According to ωB97M-V//ωB97X-D3(BJ), the process e⁻ + CF3CH=CF2 → CF3CCF2⁻ + H (DEA, gas phase) (parent molecule: 1,1,3,3,3-pentafluoropropene) (remark: not checked against measurements) has a thermochemical threshold at 0 K of 2.02 eV. According to B2GP-PLYP-D3(BJ)//ωB97X-D3(BJ), the gas-phase dissociative electron attachment e⁻ + Al(NEt2) → Al⁻ + NEt2 (remark: not checked against measurements) has a thermochemical threshold at 0 K of 3.41 eV. According to ωB97M-V//ωB97X-D3(BJ), dissociative electron attachment to gas-phase NiOCl yielding NiO⁻ + Cl (remark: not checked against measurements; a ground state's spin is unsure) has a thermochemical threshold at 0 K of 2.21 eV. According to PBE0-D3(BJ)//ωB97X-D3(BJ), the gas-phase dissociative ionization e⁻ + Ir(hfac)(CO) → Ir(hfac) + CO⁺ + 2 e⁻ (hfac: hexafluoroacetylacetonato) (remark: not checked against measurements) has a thermochemical threshold at 0 K of 17.10 eV.